Computed values

Crystal & Space group & Theory & Result \\
\hline
BaCa2Au6 & Immm & r2SCAN & interband ε2 (3 eV) 8.2; interband ε2 (5 eV) 5.8 \\
Cu15Al4Ge & P4/mmm & r2SCAN & interband ε2 (0.5 eV) 63; interband ε2 (0.75 eV) 20; interband ε2 (1 eV) 10; interband ε2 (1.25 eV) 6.4; interband ε2 (1.5 eV) 6.6; interband ε2 (2 eV) 4.1 \\